Q: What does HSE06 give for BaAl₂S₄ (barium thioaluminate) (space group I422, tetragonal)?
A: The E_f is -1.7 eV per atom.

Q: What does LDA give for YAuO₂ (space group P6₃/mmc, hexagonal) (remark: doubtful: it includes the strain energy of another functional's geometry)?
A: The E_f is -2.5 eV per atom.

Task: estimate the r²SCAN result for In₆N₃PAs₂ (space group P31m, trigonal).
Answer: E_f 0.0 eV per atom

Task: estimate the r²SCAN result for SrZnSb₂ (space group Pnma, orthorhombic).
Answer: E_f -0.7 eV per atom